First-principles data

[r2SCAN+rVV10] Al₅Nb₃O₁₂ (#63): calculated bandgap = 1.52 eV
[HSE06+D3] BaMgCdAs2 (Cmme): calculated bandgap = 0.60 eV
[r2SCAN+rVV10] Lu₃Se₄ (#12): calculated bandgap = 0.00 eV
[HSE06] BiSSbSe₃ (#8): calculated bandgap = 1.34 eV
[DD-r2SCANH] BeMgO₄Si (#63): calculated bandgap = 9.27 eV
[HSE06 with spin-orbit coupling] NiSeSn (#198): calculated bandgap = 0.00 eV
[an optimally tuned hybrid with spin-orbit coupling] Cu₃In₆SiTe₁₃Tl (#1): calculated bandgap = 1.46 eV
[r2SCAN+U] AgCrF₃O₃V (#62): calculated bandgap = 1.69 eV
[HSE06] LuNbO₃ (#38): calculated bandgap = 2.21 eV
[r2SCAN+rVV10] HoLiS₂ (#227) (remark: 4f levels left out): calculated bandgap = 2.29 eV
[r²SCAN] Pt₁₆S₁₅Sn₁₆ (#146): calculated bandgap = 0.65 eV
[r²SCAN] Ge₂Li₂O₅ (#44): calculated bandgap = 3.41 eV